Calculated properties

compound & symmetry & system & theory & calculated band gap [eV] & measured \\
\hline
C14H22Cl2Cu2N4O2 & P-1 & at 2 GPa & HSE06+D3(BJ) & 1.46 & - \\
NbW$_{2}$Mo$_{8}$ & C2/m & - & DFT (LDA) & 0.00 & - \\
C$_{14}$H$_{8}$Se$_{2}$ & P2$_{1}$/c & lattice fixed to that of C$_{14}$H$_{8}$S$_{2}$ & mBEEF & 2.51 & - \\
Cd2GeO4 & I4/mmm & - & WC & 0.63 & Cd2GeO4 (amorphous): optical gap = 3.4 eV \\
InAl7As7P & Cm & at 2 GPa & DFT-HSE06 & 1.95 & - \\
Rb2Sn2O3 & R-3m & +1.2% shear strain between [1-100] and [0001] & PBE0@PBE & 2.33 & - \\
AuCl$_{3}$ & P2$_{1}$/c & -1% uniaxial deformation along [100] & HSE06+D3 & 2.58 & - \\
Tl$_{3}$GaAlSb$_{5}$ & Imm2 & (010) plane strained biaxially by -0.8% & OFR2 & 0.00 & - \\